Simulation summary

formula, system, functional, remark, "trap energy E_T − E_V for the +2/+1 transition, with respect to the a-InGaZnO4 valence band [eV]"
N_O with added H near the a-SiO2/a-InGaZnO4 interface, "d_int = 6.3 Å (in a-InGaZnO4, from interface #2)", DFT-r2SCAN, one site in one model; a metastable level in HSE06; the glass itself may hold the carrier; includes a wider rearrangement of the stack; an unsure charge correction; the same calculation in HSE06 missed its lab check, 1.44